DFT results

Within DFT-PBEsol, Ga_Si in willemite-II Si3N4 in I-43d, #220 (1/12 substitution) is found to have a substitution energy of 3.06 eV. La3YO6 in P3m1, #156 was studied in DFT-PBEsol, where its cell length a equals 3.848 Å and its lattice constant c equals 11.95 Å. Within HSEsol, YInAl2O6 in R32, #155 is found to have a calculated band-gap energy of 3.74 eV. V_C^0 (site 2 of 2) in Nb4CP3 in P3m1, #156 (calculated in a cell of 48 atoms) was studied in r2SCAN+rVV10, where its density of states within about 0.4 eV of the Fermi energy equals 0.504 states/eV per atom. In the lab, BC2N (phase not stated) shows a band gap of 2.1 eV (indirect, high-resolution EELS). BC2N in Pmm2, #25 was studied in DFT-PBE, where its calculated band-gap energy equals 1.78 eV. MnRuO3 in R3c, #161 was studied in DFT (LDA), where its density of states within about 0.4 eV of the Fermi energy equals 0.576 states/eV per atom, its electron spin polarization in an energy window around EF equals 40.64 % and its maximum atom-resolved spin moment equals 3.113 μ_B. Within DFT-PBE, Zn_i^0 in ScZnInO4 in R3m, #160 (28-atom host supercell, chemical potentials taken from the elemental phases) (remark: doubtful: it includes the strain energy of another functional's geometry) is found to have a defect formation enthalpy ΔHf of 4.11 eV. Si_Ge^0 (next to 2 Ge and 2 Si) in Ge2Si in Imma, #74 (calculated in a cell of 30 atoms) was studied in DFT-PBEsol, where its calculated widest gap in the density of states around EF equals 0.363 eV and its calculated HOMO-LUMO gap equals 0.363 eV. Within DFT-r2SCAN, Ti8CN3 in Cmmm is found to have a density of states within about 0.4 eV of the Fermi energy of 0.476 states/eV per atom. Within DFT-PBE, an atomically thin sheet of In3Sb3Se2STe6 (remark: doubtful: it includes the strain energy of another functional's geometry) is found to have an alloy formation energy referenced to the corresponding InSbSeTe2 and InSbSTe2 sheets of -0.561 meV atom⁻¹. Ge4BiSb3Te10 in Pm, #6 was studied in MACE-MPA-0 (machine-learned potential), where its maximum phonon frequency at Γ (simulation cell) equals 159.5 cm-1 and its mixing enthalpy with respect to Cm Ge2Sb2Te5 and Cm Ge2Bi2Te5 equals 0.473 meV atom⁻¹. the marcasite-type FeP2 (010) surface (11.2-Å-thick slab) was studied in DFT-PBEsol (remark: doubtful), where its electron affinity (EA) equals 5.18 eV. Within DFT (LDA), Sb_Al^0 (next to 1 As and 3 Sb) in Al8P3As2Sb3 in P3m1, #156 (48-atom host supercell, chemical potentials taken from the elemental phases) is found to have a defect formation enthalpy ΔHf of 2.01 eV. the Ca2NCl (11-20) surface in P-3m1, #164 (7.2-Å-thick slab) was studied in DFT-PBE, where its average nearest-neighbor distance equals 2.388 Å, its film thickness (nucleus to nucleus) equals 5.675 Å and its shortest interatomic contact equals 2.190 Å. the MoOS (100) surface in Cmmm, #65 (10.4-Å-thick slab) was studied in DFT-PBE, where its density of states within about 0.2 eV of the Fermi energy equals 0.667 states/eV per atom. Within PBE0@PBE, the BAl2P2As (100) surface in Imm2, #44 (3.7-Å-thick slab) is found to have an electron affinity (EA) of 3.17 eV. Within DFT-r2SCAN, S_N (next to 1 Mo and 2 W) in WMo2AlN4 in P1, #1 (1/12 substitution) (remark: doubtful: it includes the strain energy of another functional's geometry) is found to have a substitution energy of -1.09 eV. Within DFT-PBEsol, Ga_Co^0 in L21 Co2MnGa (32-atom host supercell, chemical potentials taken from the elemental phases) is found to have a defect formation enthalpy ΔHf of 0.82 eV. Within RPBE, the (010) surface of TiVO4 in Cmmm (9.8 Å film) (remark: doubtful: it includes the strain energy of another functional's geometry) is found to have an E_surf of 0.22 J m⁻². the AlAs (110) surface (6.1-Å-thick slab) was studied in DFT-PBE, where its E_surf equals 0.76 J m⁻². Sn3Ge6Se4S2Te3 in Cm, #8 was studied in DFT (LDA) (remark: doubtful: it includes the strain energy of another functional's geometry), where its mixing enthalpy with respect to P3m1 SnGe2Se2Te and P3m1 SnGe2S2Te equals 2.713 meV atom⁻¹. the CrTiHfN3 (010) surface in Imm2, #44 (8.6-Å-thick slab) was studied in HSE03 (remark: doubtful), where its maximum atom-resolved spin moment equals 3.509 μ_B. When bulk Sb2Se3 (Pnma) is measured, the band gap is 1.2 eV (300 K). Within DFT-HSE06, an atomically thin sheet of Sb2Se3 in Pnma, #62 (2-layer stack) is found to have a calculated band-gap energy of 1.21 eV. A sheet of Sb2STe2 in R3m (2 layers) was studied in HSE06@PBE, where its calculated band-gap energy equals 0.63 eV. Ga2C3N6 in R-3c, #167 was studied in HSE06@PBE, where its calculated band-gap energy equals 2.97 eV. Ni_Co^0 in CoNi2S4 in I41/amd, #141 (calculated in a cell of 28 atoms) was studied in DFT-PBE, where its mean radial shift ⟨Δr⟩ of the defect's first neighbours (negative if inward) equals 0.047 Å and its maximum host-atom displacement equals 0.048 Å. the LiAg2Ge (110) surface in Fm-3m, #225 (6.8-Å-thick slab) was studied in DFT-PBEsol (remark: doubtful: it includes the strain energy of another functional's geometry), where its E_surf equals 0.89 J m⁻². Within PBE+D3, an atomically thin sheet of InGaSeTe in P3m1, #156 (3-layer stack) (remark: doubtful) is found to have an electron affinity (EA) of 4.18 eV. Within DFT-PBE, V_La^0 (site 5 of 5) in La5YO9 in P3m1, #156 (calculated in a cell of 45 atoms) is found to have a mean radial shift ⟨Δr⟩ of the defect's first neighbours (negative if inward) of 0.349 Å and a maximum host-atom displacement of 0.704 Å. VNbO4 in P-421m, #113 was studied in PW91+U, where its maximum atom-resolved spin moment equals 1.786 μ_B. Within PBE+D2, an atomically thin sheet of InTe in P63/mmc, #194 (2-layer stack) is found to have an ionization potential of 5.07 eV. the KCo2SbAs (100) surface in I4mm, #107 (7.6-Å-thick slab) was studied in DFT-PBEsol, where its E_surf equals 0.99 J m⁻².